DFT results

Q: What does PBE give for the (110) surface of ZrCoBi (space group F-43m) (11.0 Å film)?
A: The ionisation energy is 3.98 eV.

Task: estimate the PBE0@PBE result for a (100) film of SnO2 (about 7 Å thick, with S for the outermost O).
Answer: ionisation energy 7.09 eV

Q: What does LDA give for a sheet of trigonal HfSSe (space group P-3m1) (2 layers)?
A: The ionisation energy is 5.81 eV.

Task: estimate the PBEsol result for a sheet of boron arsenide.
Answer: ionisation energy 4.96 eV

Task: estimate the PBE result for the (11-20) surface plane of trigonal Mg₂CdZnS₄ (space group P3m1) (8.1 Å film).
Answer: ionisation energy 6.29 eV

Q: What does HSEsol give for the (11-20) surface plane of trigonal ordered AlP₀.₅Sb₀.₅ (space group P3m1) (6.1 Å film)?
A: The ionisation energy is 5.55 eV.

Q: What does HSEsol give for the (100) surface plane of monoclinic YSc₂In₂N₅ (space group C2/m) (18.7 Å film)?
A: The ionisation energy is 5.24 eV.

Q: What does HSE06@PBE give for a sheet of aluminum chloride?
A: The ionisation energy is 8.91 eV.

Task: estimate the PBE result for the (100) surface plane of tetragonal ordered Hf₀.₅Ti₀.₅O₂ (space group I-4m2) (7.8 Å film).
Answer: ionisation energy 6.86 eV

Task: estimate the PBE+U result for the (110) surface plane of tetragonal Cs₂NiO₂ (space group I4/mmm) (9.2 Å film).
Answer: ionisation energy 3.64 eV

Q: What does r²SCAN give for the (110) surface plane of monoclinic LiAsSe₂ (space group C2/m) (10.8 Å film) (remark: doubtful: the cells may differ in a second way, such as a distortion that only some of them made, so their differences needn't come from the stated change)?
A: The ionisation energy is 5.43 eV.

Task: estimate the r²SCAN result for the (11-20) surface of In2AlSb3 (space group P3m1) (6.8 Å film).
Answer: ionisation energy 4.94 eV